First-principles data

Task: estimate the HSE06-D3//r²SCAN+rVV10 result for iPrOH adsorbed on hydroxylated bixbyite In2O3(111), with 3.4 bridging OH per nm² (coverage 0.56 per nm², intact) (remark: not checked against measurements).
Answer: adsorption energy, negative when adsorption is favourable -1.28 eV

Task: estimate the ωB97M-V//r²SCAN+rVV10 result for SiMe3(NMe2) adsorbed on fluorinated wurtzite ZnO(0001), with 5.6 bridging F per nm² (coverage 0.92 per nm², intact) (remark: not checked against measurements; the slab has an unscreened polarization field; a bond of the surface opens).
Answer: adsorption energy, negative when adsorption is favourable -1.47 eV

Task: estimate the rev-vdW-DF2 result for AlCl2I adsorbed on Al-terminated Ni2Al3(10-11) (remark: this method missed its lab check).
Answer: surface binding energy of the adsorbate, E_b (negative if bound) -2.71 eV and reaction energy to form it from solid aluminum and gaseous HCl, HI and H2 -5.61 eV

Q: What does rev-vdW-DF2 give for Si3H8 coadsorbed with a pre-existing C6H6 adlayer (1.7 per nm²) on Si-terminated C54-TiSi2(111) (1.82 nm² cell) (remark: this method missed its lab check on clean surfaces; a pose with a barely broken bond is lower; an adsorbed state may be short-lived; it may split as it lands)?
A: The surface binding energy of the adsorbate, E_b (negative if bound) is -0.63 eV.

Q: What does r²SCAN+rVV10 give for pyridine adsorbed on bare Si(111), with adatoms and rest atoms (2×2) (coverage 0.65 per nm², intact) (remark: this method missed its lab check)?
A: The adsorption energy, negative when adsorption is favourable is -1.43 eV.

Task: estimate the r²SCAN+rVV10//rev-vdW-DF2 result for CH3-precovered (7.4 nm⁻²), Si-terminated Mo3Si(110) with adsorbed MoO2Cl2 (1.35 nm² cell) (remark: the same calculation in rev-vdW-DF2 missed its lab check on clean surfaces; the surface itself rearranges; the layer rearranges into a higher form than its reference, and a lower one may exist; the layer has a lower arrangement that the search missed).
Answer: surface binding energy of the adsorbate, E_b (negative if bound) -1.64 eV

Q: What does HSE06-D3//r²SCAN+rVV10 give for ZrCp(NMe2)3 adsorbed on hydroxylated monoclinic ZrO2(-111), with 4.5 bridging OH per nm² (coverage 0.75 per nm², intact) (remark: not checked against measurements; partly dissociated, with a bond stretched by over 18%; a bond of the surface opens)?
A: The adsorption energy, negative when adsorption is favourable is -2.20 eV.

Task: estimate the rev-vdW-DF2 result for SiHCl3 adsorbed on Co/Si-terminated CoSi(100) precovered with 3.4 CH2CHCH2 per nm² (1.17 nm² cell) (remark: this method missed its lab check on clean surfaces; the layer rearranges into a higher form than its reference, and a lower one may exist).
Answer: surface binding energy of the adsorbate, E_b (negative if bound) -0.88 eV